First-principles data

Within PBEsol on HSE06 geometries, C on P's site next to a vacancy of P in zinc-blende InP [F-43m] (charge +1, spin 1/2, about Cs symmetry, nucleus: In with 4 P at 2.55 to 2.60 Å, 8.4 Å from the atom with the most spin, mean of 2 alike) (remark: this charge is never the stable one) is found to have a net spin on the atom (in its Voronoi cell) of 0.005 electrons.

A La–vacancy defect pair (La_{Hf}–Vac_{O}) in zircon-type hafnium silicate (charge +2, spin 1/2, about C1 symmetry, nucleus: Hf with 8 O at 2.04 to 2.29 Å, 2.1 Å from the atom with the most spin) was studied in DD-PBE0 on HSE06 geometries (remark: the defect's images may have set the spin's place), where its net spin on the atom (in its Voronoi cell) equals -0.013 electrons.

The band of the O-H stretch of OH bonded to Ga (5 modes per cell) at the reacting site before the step O-H* + MoO2Cl2 → O-MoO2Cl* + HCl on GaAs(110) passivated with one OH group on every outermost Ga and one H atom on every outermost As (1.4 nm² surface cell) was studied in rev-vdW-DF2, where its mean length of the stretching bonds equals 0.974 Å.

a 2-atom Pd cluster on monolayer MoTe2 (lowest form found, unreacted with the surface) was studied in rev-vdW-DF2 (remark: the same calculation in r2SCAN+rVV10 missed its lab check), where its binding energy per atom against isolated adatoms (positive if bound) equals -0.07 eV, its energy to detach one atom as an isolated adatom equals -0.13 eV, its energy per atom relative to the bulk metal equals 1.57 eV and its binding energy per atom against free atoms (positive if bound) equals 2.46 eV.